Simulation summary

## pristine Cu(111) compared to a-SiO2 with a surface OH density of 4.1 per nm², initial uptake of tetrakis(dimethylamido)zirconium after the inhibitor acetic acid (100 Pa; a full layer wherever it stays), precursor partial pressure 10 Pa
transition-state theory on r2SCAN+rVV10 (no better than guessing on published processes) results
remark: this method missed its lab check on sticking probabilities; first steps on ideal surfaces, not a film's selectivity; one patch of a glass that a learned potential made; the limits are for a further step that takes 1 s or no time; the slab has a lower form; this approach missed its lab check on selectivity; uptake on Cu(111) is rough; uptake on SiO2 is rough
log10 uptake-rate ratio, Cu(111) over SiO2, at 150 °C (lower bound): -11.4
log10 uptake-rate ratio, Cu(111) over SiO2, at 250 °C (lower bound): -9.1
upper limit of the log10 uptake-rate ratio Cu(111)/SiO2 at 150 °C: -2.7
upper limit of the log10 uptake-rate ratio Cu(111)/SiO2 at 250 °C: -2.0